Calculated properties

At the r²SCAN level, tetragonal Nb₅Ge₃ shows a cohesive energy of 6.02 eV per atom.

According to r²SCAN, monazite-type SrSeO₄ has a cohesive energy of 4.45 eV per atom.

When CuGaSe2 (I-42d) is measured, the cohesive energy is 3.456 eV per atom (heat of atomization). At the r2SCAN+rVV10 level, chalcopyrite CuGaSe₂ shows a cohesive energy of 3.70 eV per atom.

According to r²SCAN, triclinic FeGe(OH)₆ (P1) has a cohesive energy of 4.09 eV per atom.

Experimentally, AlP (F-43m) has a cohesive energy of 193 kcal/mol (four-coordinate structure). According to RPA, zinc-blende AlP (on the r2SCAN structure) has a cohesive energy of 4.10 eV per atom.

As measured, AgBr (Fm-3m) has a cohesive energy of 496.8 kJ/mol (enthalpy of atomisation at 298 K). At the AFQMC level, rock-salt AgBr (on the r2SCAN structure) shows a cohesive energy of 2.65 eV per atom.

At the r²SCAN level, kosmochlor (NaCrSi₂O₆) shows a cohesive energy of 5.87 eV per atom.

At the r²SCAN level, orthorhombic Cs₂AgF₄ (Cmce) shows a cohesive energy of 3.42 eV per atom.

At the r2SCAN+rVV10 level, Sr(NO3)2 (Pa-3) shows a cohesive energy of 4.41 eV per atom.

According to r2SCAN+rVV10, L21 Ni₂ZrAl has a cohesive energy of 5.49 eV per atom.

According to r²SCAN, rhombohedral Sc₃CrO₆ (R-3) has a cohesive energy of 6.77 eV per atom.

According to r2SCAN+rVV10, rhombohedral LiNO₃ (R-3c) has a cohesive energy of 4.08 eV per atom.

At the RPA level, B2 NiAl (Pm-3m) (on the r2SCAN structure) shows a cohesive energy of 4.34 eV per atom.

Experimentally, Sb2O5 (C2/c) has a cohesive energy of 4.2 eV per atom. At the r2SCAN+rVV10 level, Sb2O5 (C2/c) shows a cohesive energy of 4.33 eV per atom.

At the RPA level, Hg2SO4 (P2/c) (on the r2SCAN+rVV10 structure) shows a cohesive energy of 2.93 eV per atom.

At the r2SCAN+rVV10 level, C40 NbSi₂ shows a cohesive energy of 6.03 eV per atom.

At the r²SCAN level, B2 ScAu shows a cohesive energy of 4.56 eV per atom.

According to r2SCAN+rVV10, ilmenite FeTiO₃ (R-3) has a cohesive energy of 6.27 eV per atom.

At the RPA level, monoclinic NbF₅ (C2/m) (on the r2SCAN+rVV10 structure) shows a cohesive energy of 4.84 eV per atom.

According to r²SCAN, rhombohedral In(OH)₃ (R-3) has a cohesive energy of 3.92 eV per atom.

In experiments on BeO (P63mc), the cohesive energy is 6.0403 eV per atom (hexagonal, 0 K). According to r2SCAN+rVV10, wurtzite BeO (P63mc) has a cohesive energy of 6.39 eV per atom.

According to r2SCAN+rVV10, cubic Li₂Pd₃B (P4₃32) has a cohesive energy of 4.23 eV per atom.

When Ga2O3 (C2/m) is measured, the cohesive energy is 4.9031 eV per atom (β, monoclinic, 0 K). At the diffusion Monte Carlo level, β-Ga₂O₃ (C2/m) (on the r2SCAN structure) shows a cohesive energy of 5.20 eV per atom.

At the r2SCAN+rVV10 level, inverse spinel NiFe₂O₄ (Imma) shows a cohesive energy of 5.36 eV per atom.

According to r2SCAN+rVV10, pyrochlore La₂Hf₂O₇ has a cohesive energy of 7.70 eV per atom.

According to r²SCAN, Heusler Co2TiAl (Fm-3m) has a cohesive energy of 5.02 eV per atom.

According to r²SCAN, C15 YRh₂ has a cohesive energy of 5.77 eV per atom.

At the r2SCAN+rVV10 level, orthorhombic Ba₄B₁₁O₂₀F (Cmc2₁) shows a cohesive energy of 6.72 eV per atom.

At the r²SCAN level, hexagonal La₃CuGeSe₇ (P6₃) shows a cohesive energy of 4.74 eV per atom.

At the r2SCAN+rVV10 level, monoclinic Ca₄LaO(BO₃)₃ (Cm) shows a cohesive energy of 6.62 eV per atom.

As measured, RuO2 (P42/mnm) has a cohesive energy of 5.02 eV per atom (heats of formation). According to RPA, tetragonal RuO₂ (P4₂/mnm) (on the r2SCAN structure) has a cohesive energy of 4.84 eV per atom.

At the r²SCAN level, rhombohedral WCl₆ (R-3) shows a cohesive energy of 3.31 eV per atom.